DFT results

Within optB86b-vdW, W at the Mo position (next to 2 Mo, 5 Se and 1 Te) in Mo2Se3Te (#6) (1 of 8 replaced) is found to have a density of states within about 0.4 eV of the Fermi energy of 0.306 states/eV per atom.

Al4Cu15Ag (#123) was studied in DFT (PBEsol), where its density of states within about 0.4 eV of the Fermi energy equals 0.314 states/eV per atom.

CuBaAsS4 (#82) was studied in WC (remark: doubtful: it includes the strain energy of another functional's geometry), where its E_form equals -0.69 eV atom⁻¹.

Within HSE06 hybrid DFT, a neutral Zr monovacancy (next to 3 Si and 4 Zn) in ZnZr2Si (#38) (calculated in a cell of 28 atoms) is found to have a density of states within about 0.4 eV of the Fermi energy of 0.501 states/eV per atom.

NiAs-type zirconium monotelluride was studied in r2SCAN meta-GGA, where its density of states within about 0.4 eV of the Fermi energy equals 0.435 states/eV per atom, its G_Hill equals 58.85 GPa, its VRH-averaged elastic modulus E equals 147.3 GPa, its c11 equals 132.9 GPa, its c12 equals 66.91 GPa and its c13 equals 78.13 GPa.

Within r2SCAN+SOC, a (11-20)-oriented InRh2Ba surface (#166) (d_slab = 6.9 Å) is found to have a computed band gap of 0.00 eV.

The (001) surface of BaCuAs (P213) (6.6 Å film) was studied in HSEsol, where its IP equals 3.14 eV.

Within DFT (PBEsol), TiSc8C6 (#1) (pair arrangement: intermediate) is found to have a closest separation of the Ti atom pair of 5.253 Å.

Pb at the Ni position in L12 trinickel aluminide (4.17% Pb doping) was studied in DFT (PBEsol), where its density of states within about 0.4 eV of the Fermi energy equals 0.931 states/eV per atom, its spin polarization ratio near the Fermi energy equals -6.89 %, its total spin magnetic moment of the cell equals 1.314 Bohr magnetons and its highest spin magnetic moment among all atomic sites equals 0.103 Bohr magnetons.

A (11-20)-oriented surface of Ba2NH (barium nitride hydride) (#164) (d_slab = 5.8 Å) was studied in PET-OMAD-S (machine-learned potential), where its γ_surf equals 0.57 J/m².

Within r2SCAN meta-GGA, a (100)-oriented LiCl2 surface (#2) (d_slab = 10.5 Å) is found to have an IP of 7.35 eV.

Sb at the Cr position in IrCr2 (#227) (1 of 16 replaced) was studied in r2SCAN meta-GGA, where its ΔE_sub equals 2.33 eV.

In2TiO5 (indium titanate) (#63) was studied in r2SCAN meta-GGA, where its cell parameter a equals 3.903 Å, its cell parameter along the b axis equals 10.61 Å and its cell length c equals 10.31 Å.

Within optB88-vdW, Cd at the Sn position in Sn2Pt4LaCa (#187) (1 of 8 replaced) is found to have a density of states within about 0.4 eV of the Fermi energy of 0.482 states/eV per atom.

Within DD-RSH-CAM, ZnCd5S4Se2 (#25) is found to have a computed maximum gap around the Fermi energy of 2.400 eV and a computed ε(lowest unoccupied) − ε(highest occupied) of 2.400 eV.

Within HSE06 hybrid DFT, Ga2Zn2Y (#139) (remark: doubtful: differences from other cells or methods may come from unequal k-meshes, smearings or other settings) is found to have a density of states within about 0.4 eV of the Fermi energy of 0.205 states/eV per atom.